Calculated properties

H/Si(001)-(2×1) (fully covered apart from the reacting sites), band of the symmetric Ge-H stretch of GeH3 bonded to Sn (one mode per cell) at the reacting site after the step Ge2H6(g) → GeH3* + GeH3* (at the two atoms of one dimer (bare Si and bare Sn)), cell area 2.4 nm² | DFT (PBEsol) (remark: the product may have lower forms) | wave number (harmonic) 2064 cm-1
NH2/NH-terminated β-Si3N4(0001) (6.0 NH2 nm⁻², 6.0 NH nm⁻²), band of the C-H stretch of CH bonded to two C and Ru (the higher in wavenumber of 2 such; 2 modes per cell) at the reacting site after the step Ru(chd)(CO)3 → Ru(chd)(CO)2* + CO (chd = 1,3-cyclohexadiene), cell area 1.5 nm² | r²SCAN+rVV10 (remark: such values missed their lab check in r2SCAN+rVV10; the product may have lower forms) | intensity-weighted ⟨ν̃_harm⟩ 3170 cm-1 | Morse estimate of the anharmonic vibrational wave number 3041 cm-1 | harmonic wavenumber ν̃ of the deuterated analogue (D instead of H) 2349 cm-1